Simulation summary

Crystal  System  Theory  Remark  Result
non-crystalline SiO2 with 4.1 surface OH groups per square nanometer  reaction [C4H9O3P]H* + Ru(EtCp)2 → [C4H9O3P]Ru(EtCp)* + EtCpH (Ru(EtCp)2 = bis(ethylcyclopentadienyl)ruthenium) at a full inhibitor layer of butylphosphonic acid (bound by BuPO3H2 + OH* → PC4H10O3* + H2O; 3.4 per nm²), 10 Pa gas pressure, 1.45 nm² cell  transition-state theory on HSE06-D3(BJ)//r2SCAN+rVV10  not checked against measurements; an upper limit; from a constrained structure, not a true saddle; one patch of a glass that a learned potential made; the slab has a lower form; with estimated vibrations  E_a(from adsorbed state, 250 °C) in the Arrhenius rate law 3.21 eV; log10 of the surface reaction rate constant relative to the adsorbed state, k in s⁻¹, T = 250 °C -19.8; log10 k_r (reverse reaction, k_r in s⁻¹) at 250 °C 1.1; log10 of the fraction of impinging molecules that react at 250 °C -31.9
amorphous Si3N4 with 4.3×10¹⁴ cm⁻² NH2 and 4.3×10¹⁴ cm⁻² NH  reaction N-H* + WCl5 → N-WCl4* + HCl, 10 Pa gas pressure, 1.16 nm² cell  transition-state theory on HSE06-D3(BJ)//r2SCAN+rVV10  r2SCAN+rVV10 missed its lab check on sticking probabilities; includes a surface proton's move; its edge-sharing tetrahedra may be unusually reactive; one patch of a glass that a learned potential made; other bonds change too; the slab has a lower form  E_a(from adsorbed state, 250 °C) in the Arrhenius rate law 0.79 eV; log10 of the surface reaction rate constant relative to the adsorbed state, k in s⁻¹, T = 250 °C 5.3
Ru (0001), bare  reaction Hhfac → C5HF6O2* + H* (by C-H scission; Hhfac = hexafluoroacetylacetone (enol)), 10 Pa gas pressure, 1.01 nm² cell  transition-state theory on r2SCAN+rVV10  this method missed its lab check on sticking probabilities  E_a(from adsorbed state, 250 °C) in the Arrhenius rate law 0.66 eV; log10(ν / s⁻¹) of the reaction out of the adsorbed state at 250 °C 13.9; log10 of the surface reaction rate constant relative to the adsorbed state, k in s⁻¹, T = 250 °C 7.5; log10 k_r (reverse reaction, k_r in s⁻¹) at 250 °C 6.6; log10 of the fraction of impinging molecules that react at 250 °C 0.0
W (110), bare  reaction OctSH → C8H17S* + H* (by S-H scission; OctSH = 1-octanethiol), 10 Pa gas pressure, 1.48 nm² cell  transition-state theory on r2SCAN+rVV10  this method missed its lab check on sticking probabilities; crowded by its periodic images  E_a(from adsorbed state, 250 °C) in the Arrhenius rate law 0.24 eV; log10(ν / s⁻¹) of the reaction out of the adsorbed state at 250 °C 12.7; log10 of the surface reaction rate constant relative to the adsorbed state, k in s⁻¹, T = 250 °C 10.3; log10 k_r (reverse reaction, k_r in s⁻¹) at 250 °C -5.0; log10 of the fraction of impinging molecules that react at 250 °C 0.0
non-crystalline HfO2 with 6.7 surface OH groups per square nanometer  reaction [C4H9O3P]H* + Hf(MeCp)2Me(OMe) → [C4H9O3P]Hf(MeCp)2(OMe)* + CH4 (Hf(MeCp)2Me(OMe) = methoxo(methyl)bis(methylcyclopentadienyl)hafnium) at a full inhibitor layer of butylphosphonic acid (bound by BuPO3H2 + OH* → PC4H10O3* + H2O; 3.3 per nm²), less one molecule per cell,, 10 Pa gas pressure, 1.19 nm² cell  transition-state theory on HSE06-D3(BJ)//r2SCAN+rVV10  not checked against measurements; an unconfirmed saddle; one patch of a glass that a learned potential made; with estimated vibrations  E_a(from adsorbed state, 250 °C) in the Arrhenius rate law 1.27 eV; log10 of the surface reaction rate constant relative to the adsorbed state, k in s⁻¹, T = 250 °C 1.2; log10 k_r (reverse reaction, k_r in s⁻¹) at 250 °C -5.8; log10 of the fraction of impinging molecules that react at 250 °C -5.2